Simulation summary

Q: What does r2SCAN+rVV10 give for Y6Ge2SbSe3 (C2/m)?
A: The calculated band-gap energy (incl. SOC) is 0.00 eV.

Q: What does DFT (r2SCAN) give for Zr12In3Al (P4/mmm)?
A: The real part ε_1 of the complex permittivity for 633 nm light is -0.37 and the ε_2 at 633 nm is 21.